DFT results

formula; space group; theory; remark; result
Na2Sn4O9 (10-14); P-3c1; r2SCAN; about 1.9 eV less on a face of like energy; "electron affinity at the semilocal level 4.99 eV; ionisation energy I at the semilocal level 7.42 eV"
Na3Au3Bi2; R-3m; r2SCAN+rVV10; -; "modulus of elasticity in shear 16 GPa; Young's modulus (Y) 42 GPa"
SrIrIn2; Cmcm; r2SCAN; -; B0 61 GPa
Co3Ni5; Cmmm; r2SCAN; -; "density 9.19 g cm⁻³; ΔE vs. competing phases 17 meV/atom; cohesive energy (E_coh) 4.68 eV/atom; DOS at the Fermi level 0.80 per eV per atom"